[DFT-r2SCAN] In5PSb4 (Cmmm), at 2 GPa: longest center-to-vertex distance in the Sb coordination polyhedron = 3.641 Å, relative volume change = -4.739 %